Sn<sub>4</sub>S<sub>7</sub>Se [R3m] by DFT-r2SCAN (remark: doubtful) -> hole mass (harmonic mean over directions) 1.021 m_e
ZrTlLiF<sub>6</sub> [P312] by DFT-HSE06 -> lowest optical phonon at the zone centre (negative if imaginary) 43.80 cm⁻¹
TaAgNi2 [I4/mmm] by DFT-PBEsol -> elastic constant C13 206.6 GPa, elastic constant C33 228.6 GPa, elastic constant C44 117.8 GPa, Poisson's ratio (Hill average) 0.391, longitudinal speed of sound in a polycrystal 4.722 km/s, transverse speed of sound in a polycrystal 1.995 km/s
AlGa<sub>3</sub>PAs<sub>3</sub> [R3m] by GFN1-xTB (tight binding) -> volume 23.0 Å³ per atom
Sr<sub>2</sub>SSe [P4/mmm], -1.5% biaxial strain in the (110) plane by TASK -> calculated band gap 3.81 eV
MoRu2Ni [P-6m2], at 6 GPa by DFT-PBEsol -> resistivity from phonons at 300 K (in the basal plane) 20.51 μΩ cm, resistivity from phonons at 300 K (along c) 26.70 μΩ cm, electron-phonon coupling constant λ 0.699, electrons' mean free path at 300 K 2.921 nm
AgCu<sub>3</sub>Ge<sub>2</sub>Se<sub>2</sub>Te<sub>4</sub> [P1] by DFT-r2SCAN -> mean distance from Cu to its 4 nearest neighbours 2.532 Å
ZrPd3B [Pm-3m] by DFT-HSE06 -> density of states within about 0.2 eV of the Fermi level 0.626 states/eV per atom, elastic constant C11 281.1 GPa, elastic constant C12 135.3 GPa, elastic constant C44 -5.67 GPa
MnFePdGa [F-43m] by MACE-MPA-0 (machine-learned potential) -> bulk modulus 140 GPa
MoP [Pnma] by PET-OMAD-S (machine-learned potential) -> lowest optical phonon at the zone centre (negative if imaginary) 175.7 cm⁻¹
CaSr<sub>2</sub>BaS<sub>4</sub> [P2/m] by DFT-r2SCAN -> mean electronic relative permittivity 4.402, long-wavelength refractive index (mean over directions) 2.098
SnSrSeTe [Pmm2] by DFT-HSE06 -> volume 33.6 Å³ per atom